First-principles data

- Be2ZnCdTe4 (Pc): SCAN (remark: doubtful: it includes the strain energy of another functional's geometry) energy of formation -0.44 eV/atom
- Ta2V (P4/nmm): DFT-HSE06 (remark: without LO-TO splitting) top optical phonon 248 cm-1
- Gd₂B (R3̄m): HSE03 theoretical band gap 0.00 eV
- RbAgInF₆ (C2): DFT-PBEsol energy of formation -2.08 eV/atom
- CdZnSnSe₄ (I4̄): DFT-r2SCAN lattice constant a 5.842 Å, lattice constant c 11.28 Å, density 5.285 g/cm³, mean distance to the nearest neighbour 2.510 Å, shortest distance from Zn to its first shell of neighbours 2.470 Å, longest distance from Zn to its first shell of neighbours 2.470 Å
- Cs₂H₂S (C2/c): evGW0@r2SCAN theoretical band gap 4.92 eV
- Cd₂MgSTe₂ (I4̄m2): DFT-r2SCAN hole mass (harmonic mean over directions) 0.352 m_e
- TiMo₂RuN₄ (P3̄m1): DFT-PBEsol theoretical band gap 0.00 eV
- CCl2F2 (Fdd2), at 3 GPa: r2SCAN+D3(BJ) volume 16.2 Å³/atom
- Zr₂WRh (P4/mmm): DFT-HSE06 elastic Debye temperature 287.7 K
- BeCd₄Se₅ (R3m): DFT-PBEsol hole mass (harmonic mean over directions) 0.206 m_e, shear modulus (Hill average) 16.08 GPa, Young's modulus (Hill average) 43.90 GPa, elastic constant C11 73.03 GPa, elastic constant C12 41.75 GPa
- LuRuSn (P4/nmm): DFT-PBEsol volume 21.2 Å³/atom